Computed values

| Formula | Symmetry | Case | Functional | V/N [Å³ per atom] |
|---|---|---|---|---|
| TiWRu6Al4 | Pmmm | 1 + 1 superlattice | GGA-PBEsol | 13.7 |